At the DFT (PBEsol) level, a neutral La-on-Au antisite (LaAu) (12-fold site) in LaAu$_9$Zn$_3$ [#2] (26-atom cell, from the pure elements) shows an E$_{form}$ of -0.08 eV.

According to vdW-DF-cx, the MgCd$_4$Se$_5$ (010) surface [#8] (6.4 Å film) has an electron affinity (EA) of 3.88 eV.

At the r²SCAN+rVV10 level, a neutral O vacancy (site 3 of 4) in LiFeW2O8 [C2/c] (48-atom cell, from the pure elements) (remark: not the ground state; doubtful: it includes the strain energy of another functional's geometry) shows an E$_{form}$ of 4.15 eV.

At the SevenNet-l3i5 (machine-learned potential) level, Pt$_4$NiCu$_5$ [#12] shows a V/N of 13.3 Å3/atom.

At the DFT (PBEsol) level, a neutral In-on-P antisite (site 2 of 2) in In2PSb [P-3m1] (36-atom cell, from the pure elements) (remark: doubtful) shows an E$_{form}$ of 0.48 eV.

At the vdW-DF3-opt1 level, LiAl$_3$Cu$_{12}$ [#229] shows a density of electronic states g(E) within roughly 0.4 eV on either side of the Fermi level of 0.301 states/eV per atom.

At the r²SCAN+D3(BJ)-ATM level, a neutral Sr vacancy (site 1 of 2) in Sr3ScIn12 [P4/mmm] (32-atom cell) shows a density of electronic states g(E) within roughly 0.4 eV on either side of the Fermi level of 0.482 states/eV per atom.

According to HSE06+D3, LiInI$_4$O$_{12}$ [#2] has a V/N of 15.0 Å3/atom.